{"formula": "Bi2FeAlSe6", "sg": "R3", "xc": "PBEsol", "density [g/cm³]": 6.665, "mean distance to the nearest neighbour [Å]": 2.578, "lattice constant a [Å]": 6.907, "lattice constant c [Å]": 17.63, "mean distance from the Se site to its first shell of neighbours [Å]": 2.543}
{"formula": "Pb5S4Te", "sg": "I4/m", "xc": "rVV10", "calculated band gap [eV]": 0.4}